DFT results

H-Si(111) surface with each top Si atom singly terminated, etch step (*Si)3Si• + CF3I(g) → (*Si)3SiI + CF3(g) (the dangling bond taking I from CF3I), 1.15 nm² slab model by r2SCAN+rVV10 → zero-point correction to the activation barrier (from the adsorbed state) -0.02 eV, zero-point correction to the transition-state energy (relative to the separated reactants) -0.02 eV, zero-point correction to the adsorption energy before reaction 0 eV, zero-point correction to the reaction energy (from the separated reactants to the separated products) -0.02 eV